Calculated properties

| crystal | space group | case | theory | remark | result |
|---|---|---|---|---|---|
| Y3Au2In | P4/mmm, no. 123 | - | DFT-r2SCAN | - | volume per atom 24.2 Å³ per atom |
| YAgTe2 | C2/m, no. 12 | - | PBEsol+SOC | - | calculated direct band gap 0.870 eV |
| SrMgAl4 | P6/mmm, no. 191 | on the lattice of SrMgGa4 | DFT-r2SCAN | - | ρ(300 K) 14.6 uOhm cm |
| hafnium triselenide (HfSe3) | P21/m, no. 11 | - | DFT-r2SCAN | - | calculated direct band gap 0.831 eV |
| PtCu2 | Fm-3m, no. 225 | on the lattice of PtAl2 | DFT (LDA) | without LO-TO splitting | highest phonon wavenumber at q = 0 (without LO–TO splitting) 163 cm^-1 |
| MoMn2Pt | P4/mmm, no. 123 | on the lattice of CrMn2Pt | PBEsol+SOC | - | net magnetization 0.41 Bohr magnetons per atom |
| InAl3Sb4 | R3m, no. 160 | - | DFT (LDA) | - | volume per atom 29.7 Å³ per atom |
| PbH4 | C2/c | at 8 GPa | DFT (LDA) | - | DOS near EF (about ±0.2 eV) 0.069 states/eV per atom |